Calculated properties

## rutile TiO2 with 1 Ti replaced by Ba and 1 oxygen vacancy in a supercell of 16 formula units, space group P1, fully optimized lattice, most stable atomic arrangement found
DFT-PBEsol results
remark: not checked against measurements; the rutile cell is partly reconstructed; the rutile cell can't hold a distortion that may lower it
lowest non-acoustic phonon frequency at the gamma point (47-atom cell, LO-TO splitting omitted): 64 cm-1
highest long-wavelength optical phonon frequency (47-atom cell, no longitudinal-transverse splitting): 870 cm-1

## a (001) superlattice of rutile TiO2 and ZrO2, 1 and 3 cation planes in turn, stress-free, space group Cmmm
DFT-PBEsol results
remark: not checked against measurements
lowest non-acoustic phonon frequency at the gamma point (24-atom cell, LO-TO splitting omitted): 51 cm-1
highest long-wavelength optical phonon frequency (24-atom cell, no longitudinal-transverse splitting): 776 cm-1